Within HSE, Au$_5$Ta (P4/mmm, no. 123) is found to have a computed band gap of 0.00 eV. A neutral Sb-on-As antisite in Ga2Al2AsSb3 (Pmm2) (32-atom cell, from the pure elements) was studied in HSE (remark: doubtful: it includes the strain energy of another functional's geometry), where its defect formation energy equals 0.48 eV. V$_{\mathrm{In}}^{0}$ (site 1 of 2) in GaIn$_2$N$_3$ (R3, no. 146) (24-atom cell) was studied in r²SCAN, where its computed gap between filled and empty levels equals 0.000 eV. V$_2$Ti$_3$C$_5$ (C2/m, no. 12) was studied in GGA-PBEsol, where its energy of formation equals -0.77 eV per atom. Cl$_{\mathrm{O}}$ (site 1 of 2) in RhRb$_4$O$_5$ (I4, no. 79) (1 in 15) was studied in DD-r2SCANH, where its computed gap between filled and empty levels equals 1.329 eV, its net spin moment of the cell equals 8 μB and its largest spin moment on one atom equals 1.360 μB. V$_{\mathrm{Bi}}^{0}$ (site 1 of 2) in Bi$_5$Ba$_8$Se (I$\bar{4}$, no. 82) (28-atom cell, from the pure elements) was studied in N12 (remark: doubtful: it includes the strain energy of another functional's geometry), where its defect formation energy equals 1.23 eV. Within GGA-PBEsol, Sc$_3$LuCS$_3$ (Amm2, no. 38) is found to have an energy of formation of -1.73 eV per atom. A vanadium-for-tungsten substitution in W$_2$Ta (I4/mmm, no. 139) (1 in 18) was studied in r2SCAN+SOC (remark: doubtful: it includes the strain energy of another functional's geometry), where its substitution energy equals 0.23 eV. SrZn4Ge3 (P4/mmm) was studied in mBEEF, where its density of states within about 0.4 eV of the Fermi level equals 0.215 states/eV per atom. Within r²SCAN, VMoTaO6 (P-421m) is found to have an energy of formation of -2.60 eV per atom. V$_{\mathrm{Ir}}^{0}$ in AuIr$_2$Te$_4$ (Fd$\bar{3}$m, no. 227) (56-atom cell) was studied in HSE, where its density of states within about 0.4 eV of the Fermi level equals 0.372 states/eV per atom. In$_{\mathrm{Sn}}$ in a sheet of Pt$_2$SnSe$_6$ (1 in 4) was studied in r²SCAN (remark: doubtful: the moment doesn't fit the electron count, so bands are partly filled on this k-mesh), where its net spin moment of the cell equals 0.512 μB and its largest spin moment on one atom equals 0.040 μB. Ge substituting for Si in TiRuSi (Pnma) (1 in 8) was studied in optB88-vdW, where its density of states within about 0.4 eV of the Fermi level equals 0.568 states/eV per atom. Within r²SCAN, a (010) film of AuAsTe (about 8 Å thick (on the ordered crystal's own axes), with Bi for the outermost As) is found to have a computed band gap of 0.00 eV. C$_{\mathrm{i}}^{0}$ in Ga$_4$Au$_3$La$_2$Mg (P$\bar{4}$m2, no. 115) (30-atom cell) was studied in r²SCAN, where its density of states within about 0.4 eV of the Fermi level equals 0.411 states/eV per atom. Within MACE-MPA-0 (machine-learned potential), Ga substituting for Zn in Au7Zn (Fm-3m) (1 in 4) is found to have a substitution energy of 0.13 eV. V$_{\mathrm{P}}^{0}$ (site 2 of 3) in In$_8$P$_3$Sb$_5$ (R3m, no. 160) (48-atom cell, from the pure elements) was studied in mBEEF (remark: doubtful: it includes the strain energy of another functional's geometry), where its defect formation energy equals 2.22 eV. The (0 1 0) face of Mo$_3$Nb$_2$Ta (Amm2, no. 38) (4.8 Å film) was studied in HSEsol (remark: doubtful: it includes the strain energy of another functional's geometry), where its surface energy equals 3.35 J/m². A neutral Zn vacancy in CsZnAs (P-6m2) (36-atom cell) was studied in HSE (remark: doubtful), where its computed widest gap near the Fermi level equals 0.549 eV and its net spin moment of the cell equals 2 μB. GaAg$_2$CaS$_4$ (I$\bar{4}$2m, no. 121) was studied in MACE-MPA-0 (machine-learned potential), where its shear modulus (Hill average) equals 19.18 GPa, its Young's modulus (Hill average) equals 51.35 GPa, its elastic constant C11 equals 98.38 GPa, its elastic constant C12 equals 54.98 GPa, its elastic constant C13 equals 27.77 GPa and its elastic constant C33 equals 73.01 GPa. Within MACE-MPA-0 (machine-learned potential), Ga$_2$In$_2$BAs$_5$ (Cm, no. 8) is found to have a shear modulus (Hill average) of 27.25 GPa, a Young's modulus (Hill average) of 71.24 GPa, a Poisson's ratio (Hill average) of 0.307, a Vickers hardness (empirical estimate) of 4.115 GPa, a longitudinal speed of sound in a polycrystal of 4.316 km/s and a transverse speed of sound in a polycrystal of 2.278 km/s. V$_{\mathrm{Bi}}^{0}$ in BiPt$_2$Se$_3$ (R$\bar{3}$m, no. 166) (48-atom cell) was studied in r²SCAN, where its density of states within about 0.4 eV of the Fermi level equals 0.383 states/eV per atom. Within GGA-PBEsol, the (1 0 0) face of SnNi$_3$Pt$_4$ (I4/mmm, no. 139) (3.9 Å film) is found to have a net moment of 0.36 μB per atom. Within GGA-PBEsol, the (0 0 1) face of RbSb (P2$_1$2$_1$2$_1$, no. 19) (19.1 Å film) is found to have an ionization potential of 2.29 eV. Se$_{\mathrm{Te}}^{0}$ (next to 4 Zn) in Zn$_3$BeSeTe$_3$ (Cm, no. 8) (32-atom cell) was studied in GGA-PBEsol, where its computed widest gap near the Fermi level equals 0.966 eV and its computed gap between filled and empty levels equals 0.966 eV. Within r2SCAN+rVV10, CrInS$_3$ (Cmc2$_1$, no. 36) is found to have a mean electron mass of 1.08 electron masses. The (1 0 0) face of Co$_4$ScSb$_2$ (P4$_2$/mnm, no. 136) (3.6 Å film) was studied in LDA, where its work function equals 4.52 eV. Within r2SCAN+rVV10, Ti$_{\mathrm{Y}}$ in tetragonal yttrium disilicide (1 in 10) is found to have a density of states within about 0.4 eV of the Fermi level of 0.431 states/eV per atom. The (11$\bar{2}$0) face of MoNbCr$_2$N$_4$ (P3m1, no. 156) (4.2 Å film) was studied in HSE, where its density of states within about 0.2 eV of the Fermi level equals 0.417 states/eV per atom. Mo substituting for Ta in Ta2O5 (Cmmm) (25% Mo) was studied in GGA-PBEsol (remark: doubtful: the moment doesn't fit the electron count, so bands are partly filled on this k-mesh), where its net spin moment of the cell equals 0.795 μB and its largest spin moment on one atom equals 0.395 μB. Within HSE, a neutral Zn vacancy (5-fold site) in Ca2Zn3Ga4Si (P-4m2) (30-atom cell) is found to have a density of states within about 0.4 eV of the Fermi level of 0.245 states/eV per atom. The (0 1 0) face of CsGeTaS$_5$ (P$\bar{1}$, no. 2) (13.2 Å film) was studied in HSE, where its surface energy equals 0.19 J/m².